Simulation summary

| formula | symmetry | theory | shear modulus [GPa] | tensile modulus [GPa] | transverse contraction ratio | volumetric mass density [g cm⁻³] | bulk modulus of elasticity [GPa] | universal anisotropy factor AU |
|---|---|---|---|---|---|---|---|---|
| Hf2RuGe2 | P4/mbm | r²SCAN | 82.9 | 215 | 0.30 | 11.8 | 174 | 0.93 |
| Ba2WN3 | P-1, No. 2 | r²SCAN | 31.8 | 84.1 | 0.32 | 7.02 | 77.3 | 0.61 |
| Eu(OH)Cl | P63mc, No. 186 | r²SCAN | 18.5 | 48.4 | 0.31 | 4.72 | 41.2 | 0.08 |
| NbNiAuZn | P4mm, No. 99 | r²SCAN | 49.7 | 136 | 0.37 | 11.7 | 170 | 2.0 |
| BaCo2(PO4)2 | P21/c | r2SCAN+U | 29.0 | 75.9 | 0.31 | 3.94 | 61.7 | 0.77 |
| Sc6MnP2 | P-62m | r²SCAN | 52.2 | 128 | 0.23 | 3.65 | 77.5 | 0.34 |
| BaSrZnGe | F-43m, No. 216 | r²SCAN | 23.5 | 56.7 | 0.21 | 4.88 | 32.3 | 0.03 |
| Sc3Ru2Sn | P4/mmm, No. 123 | r²SCAN | 55.7 | 145 | 0.30 | 6.93 | 119 | 0.22 |